Computed values

r²SCAN gives CuAlHfS4 (Imma) an electron effective mass along a of 0.16 m0, an effective electron mass in the b direction of 0.41 m0 and a conduction-band effective mass along c of 0.44 m0.
r²SCAN+U gives Li5NiMn2O8 (C2/m) an effective electron mass in the b direction of 2.0 m0, an electron m* at 9° relative to the c axis of 2.1 m0 and a conduction-band effective mass 9° off the bc-plane normal of 8.7 m0.
r²SCAN gives Ba2La2O5 (Pnma) an electron effective mass along a of 0.58 m0, a conduction-band effective mass along c of 0.59 m0 and an effective electron mass in the b direction of 0.66 m0.
r²SCAN+rVV10 gives BaAcGaS4 (P21/m) an electron m* at 12° relative to the c axis of 0.52 m0, an effective electron mass in the b direction of 0.67 m0 and a conduction-band effective mass 12° off the bc-plane normal of 0.88 m0.
r²SCAN+U+rVV10 gives Zn2MnI6 (C2/m) an effective electron mass in the b direction of 0.26 m0, a conduction-band effective mass along c of 0.49 m0 and an electron effective mass m* parallel to the reciprocal axis a* of 1.4 m0.
r²SCAN gives TlBi2ScO6 (R3) a conduction-band effective mass parallel to the ab plane of 2.2 m0 and a conduction-band effective mass along c of 1.1 m0.
r²SCAN+rVV10 predicts that S2ICl (P-1) has an effective mass of electrons at an angle of 12° to [110] of 1.1 m0, an electron m* at 15° relative to the a–b plane normal of 2.4 m0 and a me* (23° from [100]) of 11 m0.
r²SCAN+rVV10 gives C8H12NO5PS2 (P21/m) an effective mass of electrons at an angle of 7° to [10−1] of 8.0 m0 and an effective electron mass in the b direction of 11 m0.
r²SCAN gives NaC2N3 (P21/c) an electron effective mass along a of 3.0 m0.
r²SCAN+rVV10 predicts that CsGeAsCl6 (P312) has a conduction-band effective mass parallel to the ab plane of 1.1 m0 and a conduction-band effective mass along c of 2.4 m0.
r²SCAN+U predicts that NiFe5O8 (C2/m) has an effective electron mass in the b direction of 1.1 m0, an electron m* at 2° relative to the c axis of 3.8 m0 and a conduction-band effective mass 2° off the bc-plane normal of 18 m0.
r²SCAN+rVV10 gives TaHSe2 (R3m) a conduction-band effective mass parallel to the ab plane of 0.66 m0 and a conduction-band effective mass along c of 0.54 m0.
r²SCAN+rVV10 gives Na5OI2Br (Immm) a conduction-band effective mass along c of 0.32 m0, an electron effective mass along a of 0.35 m0 and an effective electron mass in the b direction of 0.37 m0.
r²SCAN gives Ba2HIO6 (Cm) an effective electron mass in the b direction of 0.62 m0, an electron m* at 23° relative to the a–b plane normal of 0.63 m0 and an effective mass of electrons at an angle of 3° to [10−1] of 0.67 m0.
r²SCAN+U+rVV10 gives NaLi2VBr6 (R3) a conduction-band effective mass parallel to the ab plane of 5.9 m0 and a conduction-band effective mass along c of 4.2 m0.
r²SCAN gives low cristobalite (SiO2) a conduction-band effective mass parallel to the ab plane of 0.55 m0 and a conduction-band effective mass along c of 0.54 m0. As measured, SiO2 (amorphous) has an electron mass of 0.5 m_e (film, tunnelling effective mass, thermally grown thin oxide, Fowler-Nordheim tunnelling).